Al4Si2C5 [#1]
functional: r2SCAN
E_form: -0.21 eV per atom

ScS [R3m]
functional: r2SCAN
crystallographic density Dx: 3.58 g/cm³
ΔE vs. competing phases: 40 meV atom⁻¹
E_coh per atom: 5.56 eV per atom
N(EF): 0.22 per eV per atom
experiment: ScS (Fm-3m): density = 3.59 g/cm³ (pycnometry)

ZrV2N3 [#71]
functional: r2SCAN
net magnetization: 0.00 Bohr magnetons per atom

PtTlPb [#127]
functional: r2SCAN+rVV10
crystallographic density Dx: 14.83 g/cm³
ΔE vs. competing phases: 60 meV atom⁻¹
E_coh per atom: 3.99 eV per atom
N(EF): 0.45 per eV per atom

La2Cu2Ge2NH [#115]
functional: r2SCAN
crystallographic density Dx: 6.59 g/cm³
E_coh per atom: 4.51 eV per atom
N(EF): 0.34 per eV per atom

RbAgCuTaS4 [Ama2], neutral Ag vacancy
functional: r2SCAN
net magnetic moment of the vacancy supercell relative to the pristine supercell: 0.00 Bohr magnetons

GdAl2 [#227], elements: metals
functional: r2SCAN
lowest formation energy of an AB + BA antisite defect pair: 3.75 eV

Ba4Hf4O11(O2) [#71]
functional: r2SCAN
crystallographic density Dx: 8.21 g/cm³
ΔE vs. competing phases: 60 meV atom⁻¹
E_coh per atom: 6.78 eV per atom